Computed values

Crystal & Case & Functional & Remark & Outward E$_{kin}$ of HfF$_{2}$O after escape (estimate for 17.37 eV recoil) [eV] \\
\hline
hydroxylated monoclinic HfO2(-111), with 2.3 terminal OH and 2.3 bridging OH per nm², then modified (OH replaced by F: 3.1 per nm²) & recoil ejection of HfF2 from the surface, kick along the outward normal to the group HfF2 as a whole with ligands that it shared with its neighbours, which has 5 Hf-O and 1 F-Hf bonds to the surface and whose Hf lies 1.85 Å below the highest atom, 1.31 nm² cell at 0 K & r²SCAN molecular dynamics & not checked against measurements; may be off, as the trajectory didn't conserve energy well & 0.30 \\